DFT results

In7N2P3As2 (Cm) | DFT (r2SCAN) | calculated gap between filled and empty levels: 0.000 eV
Y2Sc5InN8 (P4/mmm), v_{N}[0] (next to 2 In, 2 Sc and 2 Y), simulation box of 32 atoms | DFT (PBEsol) | calculated gap between filled and empty levels: 0.000 eV
Ga6Al2P3As5 (Pm), As_{Al}[0] (site 1 of 2), simulation box of 32 atoms | WC | calculated gap between filled and empty levels: 0.000 eV
trisodium hexafluoroferrate (Na3FeF6) (P21/c), v_{Fe}[0], simulation box of 40 atoms | HISS | calculated gap between filled and empty levels: 1.912 eV | net spin moment of the cell: 12 μB | largest spin moment on one atom: 3.461 μB
ScO (R-3m), Ta substituting for Sc (6-fold site), 7.14% Ta | DFT (r2SCAN) | calculated gap between filled and empty levels: 0.000 eV
silver pyrotungstate (Ag2W2O7) (P-1), Co_{Ag} (site 1 of 2), 1 of 8 replaced | DD-r²SCANH | calculated gap between filled and empty levels: 0.137 eV | net spin moment of the cell: 2 μB | largest spin moment on one atom: 2.635 μB
In8P4As3Sb (Cm), Sn_{In} (site 7 of 8), 1 of 16 replaced | TM | calculated gap between filled and empty levels: 0.000 eV
Sr2Zn2As3 (C2/m), Hg substituting for Zn (site 1 of 2), 1 in 12 | SG4 | calculated gap between filled and empty levels: 0.000 eV